low-density amorphous structure of InGaZnO4 at 5.24 grams per cubic centimetre, O atom (bonded to 3 In and 1 Zn; to 2 In and 2 Zn without the defect; 3.03 Å from the defect) at an O vacancy with one H 4.2 Å away (charge -1; as H on metal; the missing O was bonded to 2 In and 1 Zn; the metals nearest to the vacant site are In at 1.6 Å, In at 1.8 Å, Zn at 2.2 Å, Zn at 2.6 Å and In at 3.4 Å) | HSE06 on r2SCAN geometries (remark: such values missed their lab check; a learned potential made the glass; metals trap two of the electrons, and in HSE06 such forms are almost never as stable as charge +1) | ¹⁷O QCC (C_Q) 2.34 MHz
amorphous In-Ga-Zn-O (In:Ga:Zn = 1:4:1), O atom (bonded to 2 In and 2 Ga; 2.70 Å from the defect) at an O vacancy holding one H (charge -1; as H on metal; the missing O was bonded to 1 In and 3 Ga; nearest metals Ga at 1.8 Å, Ga at 2.0 Å, In at 2.5 Å, Ga at 2.5 Å and Ga at 3.1 Å) | HSE06 on r2SCAN geometries (remark: such values missed their lab check; a learned potential made the glass; metals trap two of the electrons, and in HSE06 such forms are almost never as stable as charge +1) | ¹⁷O QCC (C_Q) -3.14 MHz
amorphous In-Zn oxide (In:Zn = 2:1), O atom (bonded to 3 In and 1 Zn at 2.08 to 2.50 Å), defect-free, quenched sample 5 | LAK on r2SCAN geometries (remark: such values missed their lab check; a learned potential made the glass) | ¹⁷O QCC (C_Q) 3.38 MHz
amorphous indium gallium oxide with an atomic In:Ga ratio of 1:2, O atom (bonded to 3 Ga; 2.69 Å from the defect) at interstitial H (charge +1; as a hydroxyl; nearest metals Ga at 2.4 Å, Ga at 2.4 Å, Ga at 3.0 Å, Ga at 3.1 Å and In at 3.4 Å) | DFT (r2SCAN) (remark: such values missed their lab check; a learned potential made the glass; the sign means little, as η is near 1) | ¹⁷O QCC (C_Q) 4.39 MHz | η (EFG) 0.99
amorphous In-Zn oxide (In:Zn = 1:2), O atom (bonded to 2 In and 3 Zn at 1.97 to 2.53 Å), defect-free, quenched sample 7 | r2SCAN with semicore states (remark: such values missed their lab check; a learned potential made the glass) | ¹⁷O QCC (C_Q) -2.41 MHz
amorphous indium gallium oxide with an atomic In:Ga ratio of 3:1, O atom (bonded to 3 In and 1 Ga at 1.86 to 2.39 Å), quenched structure 7, no defects | LAK on r2SCAN geometries (remark: such values missed their lab check; a learned potential made the glass) | ¹⁷O QCC (C_Q) -3.84 MHz
amorphous In-Ga-Zn oxide (In:Ga:Zn = 4:1:1), O atom (bonded to 3 In; 2.58 Å from the defect) at interstitial H (charge -1; as H on metal; nearest metals In at 1.9 Å, In at 2.0 Å, In at 2.7 Å, In at 2.9 Å and In at 3.5 Å) | LAK on r2SCAN geometries (remark: such values missed their lab check; a learned potential made the glass; usually not the lowest form at this charge) | ¹⁷O QCC (C_Q) 5.05 MHz
amorphous In-Ga-Zn-O (In:Ga:Zn = 2:3:1), O atom (bonded to 1 In, 2 Ga and 1 Zn; to 1 In, 1 Ga and 1 Zn without the defect; 3.16 Å from the defect) at interstitial H (charge -1; as a hydroxyl; nearest metals Ga at 2.4 Å, Zn at 2.6 Å, In at 2.8 Å, Ga at 3.0 Å and Ga at 3.1 Å) | DFT (r2SCAN) (remark: such values missed their lab check; a learned potential made the glass; metals trap two of the electrons, and in HSE06 such forms are almost never as stable as charge +1; includes a lasting rearrangement of the glass) | ¹⁷O QCC (C_Q) 3.28 MHz | η (EFG) 0.03
amorphous In2O3, O atom (bonded to 3 In at 2.13 to 2.26 Å), quenched structure 5, no defects | LAK on r2SCAN geometries (remark: such values missed their lab check; a learned potential made the glass; the sign means little, as η is near 1) | ¹⁷O QCC (C_Q) 2.73 MHz
amorphous indium gallium oxide with an atomic In:Ga ratio of 1:5, O atom (bonded to 2 In and 1 Ga; 2.46 Å from the defect) at interstitial H (charge -1; as a hydroxyl; nearest metals Ga at 2.4 Å, In at 2.6 Å, Ga at 2.7 Å, Ga at 2.9 Å and Ga at 2.9 Å) | DFT (r2SCAN) (remark: such values missed their lab check; a learned potential made the glass; metals trap two of the electrons, and in HSE06 such forms are almost never as stable as charge +1) | ¹⁷O QCC (C_Q) 4.97 MHz | η (EFG) 0.68
amorphous Ga-Zn oxide (Ga:Zn = 5:1), O atom (bonded to 1 Ga and 3 Zn; 3.79 Å from the defect) at an O vacancy with one H 3.9 Å away (charge -1; as H on metal; the missing O was bonded to 2 Ga and 2 Zn; the metals nearest to the vacant site are Ga at 1.4 Å, Ga at 1.7 Å, Ga at 2.1 Å, Ga at 3.0 Å and Ga at 3.6 Å) | DFT (r2SCAN) (remark: such values missed their lab check; a learned potential made the glass; metals trap two of the electrons) | ¹⁷O QCC (C_Q) -2.81 MHz | η (EFG) 0.41
amorphous In-Ga-Zn-O (In:Ga:Zn = 10:1:1), O atom (bonded to 3 In and 1 Zn; 2.88 Å from the defect) at an O vacancy holding one H (charge -1; as H on metal; the missing O was bonded to 4 In; nearest metals In at 1.7 Å, In at 1.9 Å, In at 2.6 Å, In at 2.6 Å and In at 4.0 Å) | HSE06 on r2SCAN geometries (remark: such values missed their lab check; a learned potential made the glass; it may ionize in a larger cell; metals trap two of the electrons, and in HSE06 such forms are almost never as stable as charge +1) | ¹⁷O QCC (C_Q) 3.17 MHz
amorphous In-Ga-Zn-O (In:Ga:Zn = 3:1:1), O atom (bonded to 2 In and 1 Ga; 2.77 Å from the defect) at interstitial H (charge -1; as H on metal; nearest metals Zn at 1.6 Å, Ga at 1.8 Å, In at 3.1 Å, In at 3.3 Å and In at 3.3 Å) | HSE06 on r2SCAN geometries (remark: such values missed their lab check; a learned potential made the glass; usually not the lowest form at this charge) | ¹⁷O QCC (C_Q) 5.01 MHz
amorphous In-Ga-Zn-O (In:Ga:Zn = 3:2:1), O atom (bonded to 2 In and 1 Ga at 1.83 to 2.18 Å), quenched structure 3, no defects | LAK on r2SCAN geometries (remark: such values missed their lab check; a learned potential made the glass) | ¹⁷O QCC (C_Q) 4.06 MHz
amorphous Ga2O3, O atom (bonded to 3 Ga at 1.82 to 1.93 Å) (the lower in coupling of 2 such), quenched structure 8, no defects | r2SCAN with semicore states (remark: such values missed their lab check; a learned potential made the glass; the sign means little, as η is near 1) | ¹⁷O QCC (C_Q) -4.14 MHz
amorphous indium zinc oxide with an atomic In:Zn ratio of 1:5, O atom (bonded to 3 In and 1 Zn; 3.20 Å from the defect) at an O vacancy (charge 0; the missing O was bonded to 1 In and 3 Zn; nearest metals Zn at 1.7 Å, Zn at 1.7 Å, Zn at 1.7 Å, In at 2.5 Å and In at 3.4 Å) | HSE06 on r2SCAN geometries (remark: such values missed their lab check; a learned potential made the glass) | ¹⁷O QCC (C_Q) 3.18 MHz
amorphous In-Ga-Zn-O (In:Ga:Zn = 5:1:6), O atom (bonded to 2 In and 2 Zn; 2.67 Å from the defect) at interstitial H (charge -1; as H on metal; nearest metals Zn at 1.6 Å, In at 2.0 Å, Zn at 2.4 Å, Zn at 2.6 Å and Zn at 3.2 Å) | DFT (r2SCAN) (remark: such values missed their lab check; a learned potential made the glass; usually not the lowest form at this charge; includes a lasting rearrangement of the glass) | ¹⁷O QCC (C_Q) 1.74 MHz | η (EFG) 0.54
amorphous In-Ga-Zn-O (In:Ga:Zn = 1:3:2), O atom (bonded to 1 Ga and 2 Zn; 2.94 Å from the defect) at interstitial H (charge -1; as a hydroxyl; nearest metals Ga at 2.3 Å, Zn at 2.5 Å, Zn at 3.0 Å, In at 3.2 Å and Zn at 3.4 Å) | HSE06 on r2SCAN geometries (remark: such values missed their lab check; a learned potential made the glass; metals trap two of the electrons, and in HSE06 such forms are almost never as stable as charge +1) | ¹⁷O QCC (C_Q) 5.16 MHz
amorphous In-Ga-Zn-O (In:Ga:Zn = 1:1:2), O atom (of a hydroxyl; neighbours Zn at 1.94 Å (which has 4 O), Zn at 2.07 Å (4 O), In at 2.30 Å (6 O); H at 0.985 Å; 0.99 Å from the defect) at an O vacancy holding two H (charge +2; as one H on metal and a hydroxyl; the missing O was bonded to 2 In and 2 Zn; nearest metals Zn at 1.9 Å, In at 2.2 Å, In at 2.5 Å, Zn at 2.6 Å and Ga at 3.3 Å) | HSE06 on r2SCAN geometries (remark: such values missed their lab check; a learned potential made the glass) | ¹⁷O QCC (C_Q) -4.64 MHz | η (EFG) 0.48
amorphous indium gallium oxide with an atomic In:Ga ratio of 1:1, O atom (bonded to 2 In and 1 Ga; 3.02 Å from the defect) at an O vacancy (charge +2; the missing O was bonded to 3 In and 1 Ga; nearest metals In at 2.3 Å, Ga at 2.4 Å, In at 2.6 Å, In at 2.8 Å and In at 3.8 Å) | LAK on r2SCAN geometries (remark: such values missed their lab check; a learned potential made the glass) | ¹⁷O QCC (C_Q) 4.64 MHz
amorphous gallium zinc oxide with an atomic Ga:Zn ratio of 2:1, O atom (bonded to 2 Ga and 1 Zn; 2.86 Å from the defect) at an O vacancy (charge +2; the missing O was bonded to 2 Ga and 1 Zn; nearest metals Zn at 2.2 Å, Ga at 2.9 Å, Ga at 3.4 Å, Ga at 3.4 Å and Zn at 3.4 Å) | LAK on r2SCAN geometries (remark: such values missed their lab check; a learned potential made the glass; includes a lasting rearrangement of the glass; the sign means little, as η is near 1) | ¹⁷O QCC (C_Q) 3.43 MHz
amorphous In-Ga-Zn-O (In:Ga:Zn = 2:1:3), O atom (bonded to 2 In and 2 Zn at 1.96 to 2.37 Å), quenched structure 3, no defects | LAK on r2SCAN geometries (remark: such values missed their lab check; a learned potential made the glass) | ¹⁷O QCC (C_Q) 2.38 MHz
amorphous gallium zinc oxide with an atomic Ga:Zn ratio of 1:2, O atom (bonded to 4 Zn at 1.91 to 1.99 Å), quenched structure 3, no defects | r2SCAN with semicore states (remark: such values missed their lab check; a learned potential made the glass) | ¹⁷O QCC (C_Q) 1.58 MHz
amorphous indium zinc oxide with an atomic In:Zn ratio of 1:3, O atom (bonded to 2 In and 2 Zn; 3.73 Å from the defect) at an O vacancy holding one H (charge -1; as H on metal; the missing O was bonded to 3 In and 1 Zn; nearest metals Zn at 1.8 Å, In at 1.9 Å, Zn at 2.0 Å, In at 2.8 Å and In at 3.7 Å) | HSE06 on r2SCAN geometries (remark: such values missed their lab check; a learned potential made the glass; it may ionize in a larger cell; metals trap two of the electrons, and in HSE06 such forms are almost never as stable as charge +1; includes a lasting rearrangement of the glass) | ¹⁷O QCC (C_Q) -2.06 MHz
amorphous In-Ga-Zn-O (In:Ga:Zn = 1:2:1), O atom (bonded to 1 In, 1 Ga and 2 Zn at 1.96 to 2.20 Å), quenched structure 8, no defects | r2SCAN with semicore states (remark: such values missed their lab check; a learned potential made the glass; the sign means little, as η is near 1) | ¹⁷O QCC (C_Q) 2.38 MHz
amorphous gallium zinc oxide with an atomic Ga:Zn ratio of 1:5, O atom (bonded to 1 Ga and 3 Zn; 3.66 Å from the defect) at interstitial H (charge -1; as a hydroxyl; nearest metals Zn at 2.5 Å, Zn at 2.5 Å, Zn at 2.6 Å, Zn at 2.6 Å and Zn at 2.9 Å) | HSE06 on r2SCAN geometries (remark: such values missed their lab check; a learned potential made the glass; it may ionize in a larger cell; metals trap two of the electrons, and in HSE06 such forms are almost never as stable as charge +1; includes a lasting rearrangement of the glass) | ¹⁷O QCC (C_Q) -2.61 MHz
amorphous In-Ga-Zn-O (In:Ga:Zn = 3:1:2), O atom (bonded to 2 In and 1 Ga; 2.68 Å from the defect) at an O vacancy with one H 2.0 Å away (charge -1; as H on metal; the missing O was bonded to 3 In; the metals nearest to the vacant site are In at 1.7 Å, In at 1.7 Å, In at 2.2 Å, Ga at 3.6 Å and Ga at 3.6 Å) | LAK on r2SCAN geometries (remark: such values missed their lab check; a learned potential made the glass; metals trap two of the electrons, and in HSE06 such forms are almost never as stable as charge +1) | ¹⁷O QCC (C_Q) 3.96 MHz
amorphous In-Ga-Zn-O (In:Ga:Zn = 4:2:3), O atom (neighbours Ga at 1.81 Å (which has 4 O), Zn at 1.91 Å (4 O), In at 2.24 Å (5 O); 3.52 Å from the defect) at an O vacancy holding one H (charge -1; as H on metal; the missing O was bonded to 2 In and 2 Zn; nearest metals In at 1.7 Å, In at 2.1 Å, Zn at 2.3 Å, Zn at 2.3 Å and In at 3.2 Å) | HSE06 on r2SCAN geometries (remark: such values missed their lab check; a learned potential made the glass; metals trap two of the electrons, and in HSE06 such forms are almost never as stable as charge +1) | ¹⁷O QCC (C_Q) 5.43 MHz | η (EFG) 0.08
amorphous gallium zinc oxide with an atomic Ga:Zn ratio of 1:1, O atom (bonded to 2 Ga and 2 Zn; 3.65 Å from the defect) at interstitial H (charge -1; as a hydroxyl; nearest metals Zn at 2.4 Å, Ga at 2.5 Å, Ga at 2.6 Å, Zn at 2.7 Å and Ga at 3.0 Å) | DFT (r2SCAN) (remark: such values missed their lab check; a learned potential made the glass; metals trap two of the electrons; includes a lasting rearrangement of the glass) | ¹⁷O QCC (C_Q) 2.17 MHz | η (EFG) 0.66